PBE+D3(BJ) gives Bi2Pd (space group I4/mmm) (uniaxial ε_[110] = -3.6%, ε⊥ = 0) a density of states within about 0.2 eV of the Fermi energy of 0.386 states/eV per atom, an avg. Fermi velocity vF of 9.351 10⁵ m/s, a strain energy per atom of 10.57 meV atom⁻¹ and a tension-positive uniaxial stress of -3.983 GPa.